First-principles data

Q: What does r2SCAN give for Sr3Ag (Pnma)?
A: The formation energy from the elements is -0.15 eV atom⁻¹.

Task: estimate the r2SCAN result for Li2Ca3N6 (P63/mcm).
Answer: formation energy from the elements -0.56 eV atom⁻¹

Task: estimate the r²SCAN+rVV10 result for Li2CdGeO4 (Pmn21).
Answer: formation energy from the elements -1.97 eV atom⁻¹

Task: estimate the r²SCAN+rVV10 result for LaRuSi (P4/nmm).
Answer: formation energy from the elements -0.84 eV atom⁻¹

Q: What does r²SCANh give for chekhovichite (Bi2Te2O5(TeO3)2)?
A: The formation energy from the elements is -1.14 eV atom⁻¹.

Q: What does r²SCAN+rVV10 give for BiTiNbO6 (P1)?
A: The formation energy from the elements is -2.68 eV atom⁻¹.

Q: What does r2SCAN give for the La-Mg-Cu compound LaMg4Cu (P-62m)?
A: The formation energy from the elements is -0.13 eV atom⁻¹.

Task: estimate the r2SCAN result for scandium titanium nitride (Sc2Ti2N3) (I4/mmm).
Answer: formation energy from the elements -1.72 eV atom⁻¹

Q: What does r2SCAN give for nickel copper boride (Ni2CuB) (C2/m)?
A: The formation energy from the elements is -0.17 eV atom⁻¹.

Q: What does r2SCAN give for yttrium manganese selenide (Y4MnSe7) (Cm)?
A: The formation energy from the elements is -1.95 eV atom⁻¹.

Q: What does r²SCAN+rVV10 give for Mo4O4(PO4)5 (Cc)?
A: The formation energy from the elements is -2.22 eV atom⁻¹.

As measured, CoTe (NiAs type, P63/mmc) has a formation enthalpy of -37.6 kJ/mol (298 K).
Task: estimate the r2SCAN result for cobalt monotelluride (P63/mmc) (NM calculation).
Answer: formation energy from the elements 0.08 eV atom⁻¹